Calculated properties

r2SCAN predicts that Sn2PSe in R-3m has a mean atoms-in-molecules (AIM) basin volume for Sn of 21.5 Å3, a mean atoms-in-molecules (AIM) basin volume for P of 24.6 Å3 and a mean atoms-in-molecules (AIM) basin volume for Se of 28.3 Å3. r2SCAN+rVV10 shifted to the HSE06 gap predicts that KBiMgBr6 in P312 has a static refractive index n(0) of 1.96, a high-frequency dielectric constant of 3.83, a 589 nm refractive index of 2.04, a double refraction at long wavelengths of 0.052, a 589 nm birefringence of 0.062 and an Abbe's number of 17. r2SCAN+U predicts that MgMnO4 in C2221 has a CIE 1976 lightness of 51, a CIELAB a* of 5, a b* of 6 and a chroma (C*ab) of 8. r2SCAN+rVV10 predicts that HgInSeCl in P3m1 has a conduction-band effective mass of 0.24 m₀. r2SCAN+rVV10 predicts that C7H13N3 in P-1 has a me* (DOS) of 1.7 m₀, an effective density of states for electrons at T = 300 K of 5.4e+19 cm^-3, a CB1–CB2 separation of 0.43 eV, a hole effective mass mh* of 3.3 m₀, a hole DOS mass mdh of 3.3 m₀ and an effective density of states in the valence band at 300 K of 1.5e+20 cm^-3. r2SCAN gives CaMg12 in I4/mmm an electronic DOS at the Fermi energy of 0.33 per eV per atom. r2SCAN+rVV10 predicts that RbInBr3 in P-3 has a mean atoms-in-molecules (AIM) basin volume for Rb of 28.7 Å3, a mean atoms-in-molecules (AIM) basin volume for In of 21.3 Å3 and a mean atoms-in-molecules (AIM) basin volume for Br of 41.0 Å3. r2SCAN predicts that HoCuAs2 in P4/nmm has a maximum ρλ over the transport axes of 281 ×10⁻¹⁶ Ω m². r2SCAN predicts that CaAl in Pmmn has an average volume per atom of 26.1 Å^3/atom. r2SCAN predicts that SrMg2AuZn in I4mm has an interband contribution to ε2 at 3 eV of 4.1 and an interband contribution to ε2 at 5 eV of 3.2. r2SCAN predicts that CrRh2S4 in P4122 has a number of electrons in occupied 3d states per Cr atom of 4.8, a mean energy of the filled chromium 3d states measured from the Fermi level of -2.48 eV, a number of electrons in occupied 4d states per Rh atom of 7.9, a mean energy of the filled rhodium 4d states measured from the Fermi level of -2.80 eV, a number of electrons in occupied 3p states per S atom of 4.4 and a mean energy of the filled sulfur 3p states measured from the Fermi level of -4.26 eV. r2SCAN+rVV10 predicts that La4ZnTe3 in Cmmm (remark: metallic, and in good metals electrons carry most of the heat) has a ratio of bulk to shear moduli (K/G) of 2.07, a compressional wave velocity of 3.81 km/s, a transverse acoustic velocity of 2.06 km/s, a Debye velocity of 2.30 km/s, a Debye temperature of 214 K and a κ_min of 0.43 W/(m·K). r2SCAN gives YTa6C3S6 in C2/m a minimum Ta–C interatomic distance of 2.22 Å, a minimum Ta–S interatomic distance of 2.53 Å and a minimum Y–S interatomic distance of 2.70 Å. r2SCAN predicts that Zr3Rh9Sn3Si2 in P-62m has a number of electrons in occupied 5p states per Sn atom of 2.7, a mean energy of the filled tin 5p states measured from the Fermi level of -4.03 eV, a number of electrons in occupied 3p states per Si atom of 2.7 and a mean energy of the filled silicon 3p states measured from the Fermi level of -4.83 eV. r2SCAN+rVV10 predicts that Rb3Ag2HgCl9 in P-3m1 has a calculated band gap including spin-orbit coupling of 0.00 eV. r2SCAN shifted to the HSE06 gap predicts that Sc6WO12 in R-3 has a refractive index at 589 nm (E ⊥ c) of 2.19 and a RI at 589 nm (along c) of 2.15.